| Formula | Symmetry | Theory | Remark | Formation energy per atom [eV/atom] |
|---|---|---|---|---|
| LiSbSr | P6$_{3}$/mmc | optPBE-vdW | - | -1.01 |
| MoSe$_{2}$Te$_{4}$W$_{2}$ | P3m1 | r2SCAN+rVV10 | doubtful: it includes the strain energy of another functional's geometry | -0.27 |
| NbNi$_{2}$Si | Fm$\bar{3}$m | HSE06 | - | -0.43 |
| CuNb$_{2}$Se$_{6}$ | C2/m | rev-vdW-DF2 | - | -0.61 |
| As$_{4}$Br$_{2}$O$_{6}$Sr | I4/mmm | r2SCAN+D3(BJ) | - | -1.21 |
| CGeSn$_{8}$ | R3m | PET-OMAD-S (machine-learned potential) | - | 0.37 |
| Ag2HgGeSe2Te2 | P1 | vdW-DF-C09 | doubtful: it includes the strain energy of another functional's geometry | 0.02 |
| CCl$_{6}$Ga$_{4}$O | R3m | SevenNet-l3i5+D3(BJ) (machine-learned potential) | - | -0.79 |
| AgCdSbS4 | P1 | PBEsol | - | -0.14 |
| NiZr$_{3}$ | Pm$\bar{3}$n | HSE06 | doubtful: it includes the strain energy of another functional's geometry | 0.01 |
| ordered Au$_{2}$Cd$_{0.5}$Hg$_{0.5}$Br$_{4}$ | Amm2 | optB88-vdW | doubtful: it relaxed to a cell whose proportions differ from the given one's by over 8% | -0.49 |
| Rb2CaPbBr6 | Fm-3m | PET-OMAD-S (machine-learned potential) | - | -1.67 |
| BaGaPd | P2$_{1}$/c | HSE06 | - | -0.74 |
| AsTe$_{3}$Tl$_{3}$ | R3m | r2SCAN | - | -0.23 |
| Ir3NiGa2 | P-3m1 | PBEsol | - | -0.26 |
| As$_{2}$C$_{2}$NbZr$_{5}$ | Amm2 | PET-OMat-S (machine-learned potential) | - | -0.96 |